First-principles data

aqueous half-reaction [TiO(H2O)5]²⁺ + H⁺ + e⁻ ⇌ [Ti(OH)(H2O)5]²⁺ by r2SCAN-D4/SMD//B3LYP-D4 with no outer waters (remark: the same calculation in ωB97M-V/SMD missed its lab check; the method's mean absolute error on like measurements is 0.26 V) -> standard electrode potential vs SHE -0.17 V
aqueous half-reaction [CeO(H2O)6]²⁺ + e⁻ ⇌ [Ce(OH)2(H2O)5]⁺ by ωB97M-V/SMD//B3LYP-D4 with no outer waters and a literature proton hydration energy (remark: this method missed its lab check; the method's mean absolute error on like measurements is 0.49 V) -> standard electrode potential vs SHE 0.91 V
redox pair [VOF<sub>2</sub>(H<sub>2</sub>O)<sub>3</sub>]⁺/[VOF<sub>2</sub>(H<sub>2</sub>O)<sub>3</sub>]⁰ (aqueous, n = 1) by r2SCAN-D4/SMD//B3LYP-D4 with 12 explicit outer waters (remark: the method's mean absolute error on like measurements is 0.30 V) -> standard electrode potential vs SHE 0.65 V
aqueous half-reaction [CeF(H2O)7]³⁺ + e⁻ ⇌ [CeF(H2O)7]²⁺ by PBE0-D3(BJ)/SMD//B3LYP-D4 with 12 explicit outer waters (remark: the method's mean absolute error on like measurements is 0.19 V; a structure keeps a stray imaginary mode) -> standard electrode potential vs SHE 1.96 V
aqueous half-reaction [Cu(C5H7O2)(H2O)4]⁺ + e⁻ ⇌ [Cu(C5H7O2)(H2O)] + 3 H2O, ligand, in any protonation state: acetylacetonate by ωB97M-V/C-PCM//B3LYP-D4 with no outer waters and a literature proton hydration energy (remark: the same calculation in ωB97M-V/SMD missed its lab check) -> standard electrode potential vs SHE 0.21 V
aqueous half-reaction [Mn(OH)3(H2O)3] + e⁻ ⇌ [Mn(OH)3(H2O)]⁻ + 2 H2O by PBE0-D3(BJ)/SMD//B3LYP-D4 with no outer waters and a literature proton hydration energy (remark: the same calculation in ωB97M-V/SMD missed its lab check; the method's mean absolute error on like measurements is 0.38 V) -> standard electrode potential vs SHE -0.18 V
aqueous half-reaction [RuF2(H2O)4]²⁺ + e⁻ ⇌ [RuF2(H2O)4]⁺ by ωB97M-V/C-PCM//B3LYP-D4 with no outer waters and a literature proton hydration energy (remark: the same calculation in ωB97M-V/SMD missed its lab check) -> standard electrode potential vs SHE 2.61 V
aqueous half-reaction [Au(H2O)4]³⁺ + 2 e⁻ ⇌ [Au(H2O)2]⁺ + 2 H2O by ωB97M-V/SMD//B3LYP-D4 with no outer waters and a literature proton hydration energy (remark: this method missed its lab check; the method's mean absolute error on like measurements is 0.49 V) -> standard electrode potential vs SHE 2.44 V
aqueous half-reaction [Ru(NO3)(H2O)5]²⁺ + e⁻ ⇌ [Ru(NO3)(H2O)5]⁺, ligand, in any protonation state: nitrate by LC-ωPBE-D3(BJ)/SMD//B3LYP-D4 with no outer waters and a literature proton hydration energy (remark: the same calculation in ωB97M-V/SMD missed its lab check; the method's mean absolute error on like measurements is 0.44 V) -> standard electrode potential vs SHE 0.70 V
the aqueous half-reaction [FeF(H2O)5]²⁺ + e⁻ ⇌ [FeF(H2O)5]⁺ by r2SCAN-D4/SMD//B3LYP-D4 with 12 explicit outer waters (remark: the method's mean absolute error on like measurements is 0.30 V) -> standard electrode potential vs SHE 0.43 V
aqueous half-reaction [Ir(OH)5(H2O)]⁻ + H⁺ + e⁻ ⇌ [Ir(OH)4(H2O)2]⁻ by PBE0-D3(BJ)/SMD//B3LYP-D4 with no outer waters (remark: the same calculation in ωB97M-V/SMD missed its lab check; the method's mean absolute error on like measurements is 0.38 V) -> standard electrode potential vs SHE 0.15 V
aqueous half-reaction [Pt(OH)3(H2O)3]⁺ + 2 H⁺ + 2 e⁻ ⇌ [Pt(OH)(H2O)3]⁺ + 2 H2O by LC-ωPBE-D3(BJ)/SMD//B3LYP-D4 with no outer waters (remark: the same calculation in ωB97M-V/SMD missed its lab check; the method's mean absolute error on like measurements is 0.44 V) -> standard electrode potential vs SHE 1.07 V